Simulation summary

According to r2SCAN, Ta2WZn (P4/mmm) has a lattice parameter along the a axis of 3.277 Å, a unit-cell edge length c of 6.103 Å, a density of 15.48 g/cm³, a mean distance to the closest neighbouring atom of 2.773 Å and an avg. distance from Ta to its 14 NNs of 2.958 Å.
At the r2SCAN+D3(BJ) level, rhombohedral As4Te3 (R-3m) (under 1.5 GPa) shows a lattice parameter along the a axis of 3.966 Å, a unit-cell edge length c of 38.18 Å, a density of 6.538 g/cm³, a mean distance to the closest neighbouring atom of 2.761 Å and an average distance from the Te site to its first coordination shell of 2.873 Å.
According to r2SCAN, hexagonal VSn (P6/mmm) has a lattice parameter along the a axis of 5.436 Å, a unit-cell edge length c of 4.622 Å, a density of 7.145 g/cm³ and a mean distance to the closest neighbouring atom of 2.743 Å.
According to HSE06, rhombohedral CsLaTe2 (R3m) has a lattice parameter along the a axis of 4.736 Å, a unit-cell edge length c of 27.05 Å, a density of 4.997 g/cm³, a mean distance to the closest neighbouring atom of 3.400 Å, a smallest first-neighbour distance of cesium of 3.831 Å and a longest Cs bond length in the first coordination shell of 3.912 Å.
At the PBEsol level, orthorhombic Mn5Fe (Cmmm) (remark: doubtful) shows a lattice parameter along the a axis of 3.496 Å, a b-axis lattice constant of 10.57 Å, a unit-cell edge length c of 3.433 Å, a density of 8.648 g/cm³ and a mean distance to the closest neighbouring atom of 2.435 Å.
According to r2SCAN, tetragonal ordered Sc0.75Al0.25N (I4/mmm) has a lattice parameter along the a axis of 4.440 Å, a unit-cell edge length c of 8.744 Å, a density of 4.198 g/cm³, a mean distance to the closest neighbouring atom of 2.151 Å, a smallest first-neighbour distance of nitrogen of 2.082 Å and a longest N bond length in the first coordination shell of 2.290 Å.
At the r2SCAN level, tetragonal Mn2AlGe (I4mm) (-1% uniaxial deformation along [110]) shows a lattice parameter along the a axis of 2.732 Å, a unit-cell edge length c of 14.19 Å, a density of 6.571 g/cm³, a mean distance to the closest neighbouring atom of 2.417 Å, a smallest first-neighbour distance of manganese of 2.323 Å and a longest Mn bond length in the first coordination shell of 2.943 Å.
According to r2SCAN, Fe7Ga (I4/mmm) (+3% biaxial strain in the (110) plane) has a lattice parameter along the a axis of 4.051 Å, a unit-cell edge length c of 11.86 Å, a density of 7.879 g/cm³, a mean distance to the closest neighbouring atom of 2.500 Å, a smallest first-neighbour distance of iron of 2.489 Å and a longest Fe bond length in the first coordination shell of 3.036 Å.
According to PBEsol, tetragonal indium phosphide (I4/m) has a lattice parameter along the a axis of 10.21 Å, a unit-cell edge length c of 3.254 Å, a density of 5.707 g/cm³, a mean distance to the closest neighbouring atom of 2.569 Å, a smallest first-neighbour distance of indium of 2.887 Å and a longest In bond length in the first coordination shell of 3.254 Å. As measured, InP (F-43m) has a density of 4.79 g/cm³ (300 K).
According to PBEsol, tetragonal gadolinium oxyfluoride (P4/nmm) has a lattice parameter along the a axis of 3.432 Å, a unit-cell edge length c of 6.116 Å, a density of 8.862 g/cm³ and a mean distance to the closest neighbouring atom of 2.301 Å. Experimentally, GdOF (phase not stated) has a density of 7.67 g/cm³.
According to r2SCAN, monoclinic La6Te4SO (C2/m) (under 2 GPa) has a lattice parameter along the a axis of 23.32 Å, a b-axis lattice constant of 4.220 Å, a unit-cell edge length c of 7.347 Å, a density of 6.728 g/cm³, a mean distance to the closest neighbouring atom of 2.957 Å and a smallest first-neighbour distance of oxygen of 2.653 Å.
At the r2SCAN level, orthorhombic La2InSi2 (Immm) shows a lattice parameter along the a axis of 4.436 Å, a b-axis lattice constant of 6.110 Å, a unit-cell edge length c of 9.351 Å, a density of 5.881 g/cm³ and a mean distance to the closest neighbouring atom of 2.806 Å.
According to r2SCAN, ZrTiCu (P4/mmm) has a lattice parameter along the a axis of 3.092 Å, a unit-cell edge length c of 10.82 Å, a density of 6.507 g/cm³ and a mean distance to the closest neighbouring atom of 2.771 Å.
At the rVV10 level, tetragonal InCdF2Cl (P4mm) shows a lattice parameter along the a axis of 4.257 Å, a unit-cell edge length c of 6.259 Å, a density of 4.403 g/cm³, a mean distance to the closest neighbouring atom of 2.393 Å and an avg. distance from In to its 4 NNs of 2.715 Å.
According to r2SCAN, NaCl-type indium monotelluride (+1.2% equibiaxial strain in (111)) has a lattice parameter along the a axis of 6.253 Å, a density of 6.589 g/cm³, a mean distance to the closest neighbouring atom of 3.126 Å, a smallest first-neighbour distance of indium of 3.126 Å, a longest In bond length in the first coordination shell of 3.126 Å and an out-of-plane strain ε_⊥ for the (111) orientation of -1.264 %. In the lab, InTe (NaCl type, Fm-3m) shows a = 6.16 Å (made at high pressure and temperature). In the lab, unstrained InTe (tetragonal, I4/mcm) shows a density of 6.29 g/cm³.
According to PBEsol, tetragonal BaAl2Sn2 (I4/mmm) has a lattice parameter along the a axis of 4.594 Å, a unit-cell edge length c of 12.72 Å, a density of 5.301 g/cm³ and a mean distance to the closest neighbouring atom of 2.956 Å.
According to r2SCAN, Ca2Mg3Pd2 (C2/m) (-1% biaxial strain in the (001) plane) has a lattice parameter along the a axis of 10.48 Å, a b-axis lattice constant of 4.250 Å, a unit-cell edge length c of 7.728 Å, a density of 3.848 g/cm³, a mean distance to the closest neighbouring atom of 2.817 Å and a smallest first-neighbour distance of calcium of 3.003 Å.
At the r2SCAN+D3(BJ) level, monoclinic PtSnS4 (C2/m) shows a lattice parameter along the a axis of 11.37 Å, a b-axis lattice constant of 3.604 Å, a unit-cell edge length c of 6.218 Å, a density of 5.869 g/cm³, a mean distance to the closest neighbouring atom of 2.420 Å and an avg. distance from Pt to its 6 NNs of 2.396 Å.
At the r2SCAN level, monoclinic NaLa2TaO6 (P2_1/c) shows a lattice parameter along the a axis of 5.692 Å, a b-axis lattice constant of 5.974 Å, a unit-cell edge length c of 9.883 Å, a density of 6.912 g/cm³, a mean distance to the closest neighbouring atom of 2.101 Å and a cell angle beta (conventional cell) of 124.3 °.
According to r2SCAN, Li2Al2SSe3 (C2) has a lattice parameter along the a axis of 12.02 Å, a b-axis lattice constant of 5.825 Å, a unit-cell edge length c of 5.767 Å, a density of 3.135 g/cm³, a mean distance to the closest neighbouring atom of 2.362 Å and a cell angle beta (conventional cell) of 117.9 °.
At the HSE06 level, monoclinic MgCu2In2S5 (Cm) shows a lattice parameter along the a axis of 20.57 Å, a b-axis lattice constant of 3.970 Å, a unit-cell edge length c of 5.541 Å, a density of 4.123 g/cm³, a mean distance to the closest neighbouring atom of 2.372 Å and a cell angle beta (conventional cell) of 105.6 °.
According to r2SCAN, ZrTi2Pt3Si3 (P3m1) (-1% biaxial strain in the (0001) plane) has a lattice parameter along the a axis of 4.159 Å, a unit-cell edge length c of 10.42 Å, a density of 9.107 g/cm³, a mean distance to the closest neighbouring atom of 2.537 Å, a smallest first-neighbour distance of zirconium of 2.605 Å and a longest Zr bond length in the first coordination shell of 2.676 Å.
According to r2SCAN, PbTi2O5 (Pmmn) (at 6 GPa) has a lattice parameter along the a axis of 3.862 Å, a b-axis lattice constant of 11.90 Å, a unit-cell edge length c of 4.041 Å, a density of 6.848 g/cm³, a mean distance to the closest neighbouring atom of 1.920 Å and a smallest first-neighbour distance of titanium of 1.728 Å.
At the r2SCAN level, rhombohedral KScTe2 (R-3m) shows a lattice parameter along the a axis of 4.304 Å, a unit-cell edge length c of 24.38 Å, a density of 4.321 g/cm³, a mean distance to the closest neighbouring atom of 3.095 Å and an avg. distance from Te to its 3 NNs of 2.965 Å.